Computed values

Compound	Space group	Case	Functional	Remark	ΔEf [eV]
rhombohedral sodium lanthanum titanate	No. 146	V_{Ti}^0 center (site 2 of 2), vs. pure elements, 40 atoms/cell	DFT (r2SCAN)	-	16.07
Mg3Y3PdCuAl	P3	neutral Y interstitial, 27-atom cell, from the pure elements	SevenNet-0 (machine-learned potential)	-	2.00
trigonal ordered Cd0.875Zn0.125Se0.625Te0.375	No. 156	Te_{Cd}^0 center (site 7 of 7), vs. pure elements, 48 atoms/cell	hybrid DFT (HSE06)	-	2.82
rhombohedral Hf2InCuO6	No. 146	V_{Cu}^0 center, vs. pure elements, 70 atoms/cell	r2SCAN+rVV10	-	-0.36
trigonal AlIn5As6	No. 157	V_{As}^0 center (site 1 of 3), vs. pure elements, 36 atoms/cell	DFT-LDA	doubtful: it includes the strain energy of another functional's geometry	2.88
cubic ZnRu2V	No. 225	Zn_{V}^0 center, vs. pure elements, 32 atoms/cell	PET-MAD-S 1.6 (machine-learned potential)	-	2.19
orthorhombic Ti2NbHfO8	No. 25	V_{O}^0 center (site 5 of 8), vs. pure elements, 24 atoms/cell	DFT (r2SCAN)	-	5.81
trigonal ordered HfTa0.5Nb1.5C3	No. 164	Ta_{Hf}^0 center, vs. pure elements, 36 atoms/cell	hybrid DFT (HSE06)	doubtful: it includes the strain energy of another functional's geometry	0.86
rhombohedral RuK4N6O12	No. 148	V_{K}^0 center (site 2 of 2), vs. pure elements, 46 atoms/cell	MACE-MPA-0 (machine-learned potential)	-	2.94
cubic Ca3SbBr3	No. 221	V_{Sb}^0 center, vs. pure elements, 28 atoms/cell	DFT (PBEsol)	-	3.73
tetragonal Ru6NbTa2Ti3	No. 139	V_{Ta}^0 center, vs. pure elements, 24 atoms/cell	DFT (PBEsol)	-	1.69
MnCr2S4	P-1	neutral Cr vacancy, 28-atom cell, from the pure elements	MACE-MPA-0 (machine-learned potential)	doubtful	1.95
tetragonal Al2CuCo3	No. 99	V_{Al}^0 center (next to 4 Al, 9 Co and 1 Cu), vs. pure elements, 24 atoms/cell	MS0	doubtful: it includes the strain energy of another functional's geometry	2.57
Nb2VPd9	P4/mmm	neutral Pd vacancy (site 1 of 4), 24-atom cell, from the pure elements	DFT (r2SCAN)	doubtful	2.14
orthorhombic Ir2SrB2	No. 70	V_{Sr}^0 center, vs. pure elements, 30 atoms/cell	PET-OMat-S (machine-learned potential)	-	2.78
HfZr3S6Se2	P1	neutral S vacancy (site 3 of 6), 24-atom cell, from the pure elements	r2SCAN+D3(BJ)-ATM	doubtful: it includes the strain energy of another functional's geometry	4.34